Crystal & Symmetry & Case & Theory & Remark & Result \\
\hline
tetragonal YCuAs$_{2}$ & P4/nmm & DFT-r2SCAN optimised crystal structure & r2SCAN & - & ballistic conductance per area (across the (001) plane) 0.0762 ×10¹⁵ S/m²; ballistic conductance per area (across the (100) plane) 0.495 ×10¹⁵ S/m²; ballistic conductance per area (across the (110) plane) 0.424 ×10¹⁵ S/m²; ballistic conductance per area (across the (101) plane) 0.461 ×10¹⁵ S/m²; ballistic conductance per area (across the (111) plane) 0.409 ×10¹⁵ S/m² \\
[Ru(C$_{2}$HO$_{4}$)(H$_{2}$O)$_{5}$]²⁺ = [Ru(C$_{2}$O$_{4}$)(H$_{2}$O)$_{4}$]⁺ + H$_{2}$O + H⁺ (aqueous) & - & ligand, in any protonation state: oxalate & ωB97M-V/C-PCM//B3LYP-D4 with no outer waters and a literature proton hydration energy & the same calculation in ωB97M-V/SMD missed its lab check & pKa at 25 °C -12.8 \\
the gas-phase dissociative electron attachment e⁻ + SiCl3I → SiCl3 + I⁻ & - & - & r²SCAN-D4//ωB97X-D3(BJ) & not checked against measurements & thermochemical threshold energy at 0 K -0.04 eV \\
4H-silicon carbide & - & Ta substituting for Si, 4H, Si(k) site, q = +1, free-carrier scattering neglected, directionally averaged & PBEsol (partly with r²SCAN force constants) + T-matrix and Boltzmann transport & the same calculation in r2SCAN missed its lab check on dopants that give free carriers; the defect's scattering is probably a little low; from a small supercell, whose images affect the defect strongly & lattice thermal conductivity at 300 K (1e17 defects/cm³) 417 W/(m K); lattice thermal conductivity at 300 K (1e18 defects/cm³) 373 W/(m K); lattice thermal conductivity at 300 K (1e19 defects/cm³) 270 W/(m K); lattice thermal conductivity at 300 K (1e20 defects/cm³) 125 W/(m K) \\